Computed values

1. hydrogen loss from adsorbed CH₃CH(CH₃)NH₂ (CH₃CH(CH₃)NH₂* → CH₃CH(CH₃)NH* + H*) on the Ni/Si-terminated NiSi(010) slab with bulk axes b < a < c: r²SCAN+rVV10//rev-vdW-DF2 (remark: the same calculation in rev-vdW-DF2 missed its lab check) barrier height from the adsorbed reactant to the transition state 0.70 eV, apparent activation barrier, referenced to the gas-phase reactant -1.07 eV
2. MgZnO2 (Pmc21) with Nb on 6.25% of the Zn sites (1.3×10²¹ cm⁻³), ordered alloy, periodic array of neutral dopants, at the undoped r2SCAN lattice, no spin-orbit coupling: TASK on r²SCAN geometries (remark: not checked against measurements) doping-induced valence band edge shift (aligned at the host cores) -0.047 eV, Bloch spectral weight of the VB edge 87 %, VBM weight on Nb 0.1 %, VBM spin splitting (minority − majority) 0.002 eV, CBM energy of the doped crystal relative to the pristine CBM, after alignment at the host cores -0.092 eV, spectral weight PKm(k) of the conduction band edge state 95 %
3. GaN (gallium mononitride), Mn incorporated on the Ga sublattice complexed with Sn incorporated on the Ga sublattice, charge 0, spin 5/2, about C1 symmetry, nucleus: Ga with 4 N at 1.90 to 1.98 Å, 3.23 Å from the atom with the most spin, the higher in isotropic coupling's size of 2 such: r²SCAN on HSE06 geometries CQ(⁶⁹Ga) 16.0 MHz, Voronoi spin population of the atom 0.012 electrons
4. Si–N bond scission by NH₄⁺/HF₂⁻ in water for the Si(OH)₂F-NHSiH₃ cluster model of silicon nitride, 1 M pre-complexed etchant, +3 explicit H2O, associative route: LC-ωPBE-D3(BJ)/SMD//B3LYP-D4 (remark: this method missed its lab check; ωB97M-V's Si-N barriers are far below those from measured etch rates) free energy of activation ΔG_act (25 °C, max. rise from reactants or any prior minimum) 45.8 kJ/mol, lg(k/s⁻¹) per bond from Eyring theory at 25 °C and c(preassociated etchant) = 1 mol/L 4.8
5. cristobalite-like germanium(IV) selenide (I4̄2d), Pt incorporated on the Ge sublattice: hybrid DFT (HSE06) (remark: a lower state may be missing) no-phonon line energy for electron trapping by the defect in charge state 0 1.45 eV, structural relaxation energy after a defect of charge 0 captures an electron 0.26 eV, mean phonon energy Eph for capture of an electron by the 0 charge state 23 meV, lower bound to the Huang-Rhys S factor for electron capture at a centre in charge state 0 11.4, configuration-coordinate crossing-point barrier for electron capture by the 0 charge state 1.36 eV, emission maximum assuming radiative electron capture by a center of charge 0 1.19 eV
6. the aqueous oxidation of the Si-H bond of SiH(SiH3)2-H (a cluster model of silicon) by HO2⁻, 2 further explicit waters, etchant at 1 mol/L, multistep oxidation: r²SCAN-D4/SMD//B3LYP-D4 (remark: this method missed its lab check; the change with temperature is unreliable) log₁₀(k_TST/s⁻¹) per bond (80 °C, [etchant] = 1 M) 5.6
7. reaction CNH2* → NH2* + C* on Sc/Si-terminated ScSi(010) (axes c < a < b): optB88-vdW//rev-vdW-DF2 (remark: the same calculation in rev-vdW-DF2 missed its lab check) barrier height from the adsorbed reactant to the transition state 0.78 eV
8. RhSi (rhodium monosilicide) (Pnma), Mg interstitial migration, cell setting with b < a < c: PBEsol on r²SCAN geometries (remark: not checked against measurements) migration barrier Em (∥ [010]) 0.67 eV, migration barrier within the (100) plane 1.01 eV, activation energy for migration in three dimensions 1.75 eV, solution energy at the highest saddle point, relative to bulk Mg 3.69 eV, E_int − E_min, with E_int for the true interstitial and E_min for the lowest-energy form, on a host site 0.13 eV, diffusion barrier between interstitial sites, excluding paths that rest on a host atom's site 0.88 eV
9. crystalline CdF₂ (Fm-3m), etch reaction CdF2(s) + pyridine(g) → CdF2(py)(g) (py = pyridine): rev-vdW-DF2//r²SCAN+rVV10 (remark: only r2SCAN+rVV10 has a lab check's verdict) net reaction energy per atom removed 1.65 eV
10. monoclinic zirconium(IV) oxide, Cr incorporated on the Zr sublattice, charge -1, spin 3/2, about C1 symmetry, nucleus: Zr with 7 O at 2.05 to 2.27 Å, 3.12 Å from the atom with the most spin: r²SCAN on HSE06 geometries (remark: not checked against measurements) ⁹¹Zr quadrupole coupling constant CQ -22.9 MHz
11. a-InGaO (In:Ga = 2:1), O atom (bonded to 3 In and 1 Ga at 1.86 to 2.31 Å), pristine, quenched model 8: HSE06 on r²SCAN geometries (remark: such values missed their lab check; a learned potential made the glass) NQCC C_Q for ¹⁷O -2.70 MHz
12. (Ga, V) co-doped rutile TiO₂ with 1 Ga and 1 V on Ti sites in 16 formula units, most stable ordering identified (Cm), optimized at zero stress, undistorted rutile axes labeled so that a ≤ b: DFT (PBEsol) (remark: not checked against measurements; undoped rutile TiO2 comes out much too soft; includes local shifts around the defects) polar displacement parallel to a averaged over titanium sites 0.010 Å, average polar displacement of Ti along b 0.010 Å, mean Ti polar displacement ⟨uc⟩ 0.026 Å
13. θ-aluminum(III) oxide, vacancy-mediated N diffusion on the O sublattice, path: the lowest for long-range travel along one line, charge -1: DFT (r2SCAN) (remark: a rival form or path lies close; not checked against measurements) lowest eigenvalue of the saddle-point elastic dipole tensor relative to the orientation-averaged ground state (positive for lattice expansion) -2.9 eV, middle eigenvalue of ΔP = P_saddle − ⟨P_ground state⟩, with ⟨ ⟩ the average over orientations (positive for lattice expansion) 0.8 eV, largest principal value of the saddle-point elastic dipole tensor relative to the orientationally averaged ground-state dipole tensor (positive for lattice expansion) 12.5 eV
14. a-GaZnO (Ga:Zn = 1:2), O atom (bonded to 1 Ga and 3 Zn; 2.55 Å from the defect) at an O vacancy holding one H (charge +1; as H on metal; the missing O was bonded to 2 Ga and 1 Zn; nearest metals Zn at 1.9 Å, Ga at 2.0 Å, Ga at 2.4 Å, Zn at 3.2 Å and Ga at 3.3 Å): DFT (r2SCAN) (remark: such values missed their lab check; a learned potential made the glass) NQCC C_Q for ¹⁷O 3.42 MHz, electric-field-gradient (EFG) asymmetry η 0.82
15. α-cristobalite SiO2(101) with 4.9 single silanols per nm², band of the umbrella of CH3 bonded to C (mixed with the wag of CH2 bonded to C and O; 2 modes per cell) at the reacting site after the step O-H* + SiMe3(OEt) → O-SiMe2(OEt)* + CH4, 1.6 nm² cell: rev-vdW-DF2 (remark: not checked against measurements; the product may have lower forms) absolute IR intensity A per cell (E-field perpendicular to the surface) 0.8 km/mol
16. near-interface Sn_Ga plus H in an a-Al₂O₃/a-InGaZnO₄ stack, 2.5 Å from interface 2 on the amorphous InGaZnO₄ side: TASK (remark: one site in one model; one charge is only metastable; the glass itself may hold the carrier; includes a wider rearrangement of the stack; the same calculation in HSE06 missed its lab check) +2/+1 CTL referenced to the VBM of amorphous InGaZnO₄ 3.24 eV
17. a-InGaO (In:Ga = 1:2), O atom (bonded to 1 In and 2 Ga; 2.89 Å from the defect) at interstitial H (charge -1; as a hydroxyl; nearest metals Ga at 2.5 Å, In at 2.7 Å, Ga at 3.1 Å, In at 3.2 Å and Ga at 3.2 Å): LAK on r²SCAN geometries (remark: such values missed their lab check; a learned potential made the glass; the structure isn't a minimum in HSE06; metals trap two of the electrons, and in HSE06 such forms are almost never as stable as charge +1; includes a lasting rearrangement of the glass) NQCC C_Q for ¹⁷O 4.92 MHz
18. beta-Ga2O3 (C2/m), Ag on Ga's site, charge +1, spin 1/2, on the Ga site with 6 O at a mean 2.00 Å, about C1 symmetry, nucleus: Ag with 6 O at 1.98 to 2.22 Å, part of the defect, 2.15 Å from the atom with the most spin: PBEsol on HSE06 geometries (remark: transition-metal guests' couplings missed their lab check; the orbital term is left out, and may be large) ¹⁰⁷Ag dipolar hyperfine coupling T (A∥ = a_iso + 2T) -21.2 MHz
19. In_Hf point defect close to the interface of amorphous HfO₂ on amorphous InGa₃Zn₂O₈, within a-HfO₂, 2.2 Å beyond interface 2, first shell of 6 O: hybrid DFT (HSE06) (remark: one site in one model) spin-only total magnetic moment of the supercell, charge state 0 1 μB, nearest-neighbor distance of the In atom, to O, charge state 0 2.020 Å, IAO charge of the In atom, charge state 0 1.21 e, maximum on-site spin moment from Hirshfeld partitioning, on O, charge state 0 0.60 μB
20. intermediate of the gas-phase oxidative addition Rh(hfac)(CO) + CH4 → RhH(hfac)(CH3)(CO), singlet, with both the old and the new bonds; hfac: hexafluoroacetylacetonate: ωB97M-V//ωB97X-D3(BJ) (remark: not checked against measurements) enthalpy at 298 K with respect to the infinitely separated reactants -62.9 kJ/mol
21. O-O-bond-conserving cleavage of the Si-N bond of Si(NH₂)₂(OH)-NH₂ by anionic HO₂⁻ in water (cluster model of silicon nitride), extra explicit waters: 3, etchant: 1 M, mechanism: associative: ωB97M-V/C-PCM//B3LYP-D4 (remark: this method missed its lab check; the change with temperature is unreliable; ωB97M-V's Si-N barriers are far below those from measured etch rates) log₁₀(k_TST/s⁻¹) per bond (80 °C, [etchant] = 1 M) 5.4
22. TS2 of the aqueous Ge(SiH₃)₃-OH + HF + H₃O⁺ reaction (Ge–O cleavage, cluster model of SiGe), 3 further explicit waters, etchant at 1 mol/L, its parts already together, associative path; at this point: H transfer: B3LYP-D4/C-PCM Ge–O_LG distance (LG: leaving group) 2.509 Å, imag. freq. (abs. value) 260 cm-1
23. InP (indium monophosphide), O incorporated on the P sublattice complexed with a P-on-In antisite defect, charge +1, C3v symmetry, local vibrational mode: the 2nd highest of 7 found about its light atoms, 2-fold degenerate: RPBE at r²SCAN's lattice (remark: further local modes may be missing) ω_harm (64-site cell, 1 k-point) 383 cm-1
24. monoclinic hafnium(IV) oxide, F incorporated on the O sublattice complexed with Ti incorporated on the Hf sublattice, 3-fold Hf-coordinated O site, mean distance 2.08 Å, total magnetic moment 0 μB for q = +1 and 1 μB for q = 0, metastable configuration for q = 0: HISS (remark: such values missed their lab check) emission bandwidth at 0 K for electron capture by a center of charge +1 0.63 eV